First-principles data

## monoclinic Cs$_{2}$PuI$_{2}$Br$_{4}$ (space group No. 12)
r2SCAN+U results
largest sphere-integrated spin magnetic moment: 4.10 μ_B

## orthorhombic Mg$_{14}$ZnCoO$_{16}$ (space group No. 47)
r2SCAN+U results
largest sphere-integrated spin magnetic moment: 2.58 μ_B

## rhombohedral Pb$_{2}$AcUS$_{6}$ (space group No. 146)
r2SCAN+rVV10 results
largest sphere-integrated spin magnetic moment: 1.21 μ_B

## Ca2CoNi3Ge4 (space group P-4m2)
r2SCAN results
largest sphere-integrated spin magnetic moment: 1.30 μ_B

## rhombohedral Cr$_{6}$CN$_{3}$ (space group No. 146)
r2SCAN results
largest sphere-integrated spin magnetic moment: 1.83 μ_B

## monoclinic VSbSe (space group No. 12)
r2SCAN+rVV10 results
largest sphere-integrated spin magnetic moment: 1.48 μ_B

## CaBiSc2O6 (space group R3)
r2SCAN results
largest sphere-integrated spin magnetic moment: 0.19 μ_B

## hexagonal CeRhSn (space group No. 189)
r2SCAN results
largest sphere-integrated spin magnetic moment: 0.74 μ_B